We ran r²SCAN+rVV10 on zinc blende Al₀.₈₃Sc₀.₁₇N doped with 12.5% Lu on the cation sites (cell and ions relaxed to zero stress, single Al₃₄Sc₈Lu₆N₄₈ SQS cell) and found that its effective coordination number of Al is 4.0, its mean bond length of Al is 1.913 Å, its effective coordination number of Sc is 4.0, its mean bond length of Sc is 2.071 Å, its effective coordination number of Lu is 4.0 and its mean bond length of Lu is 2.145 Å.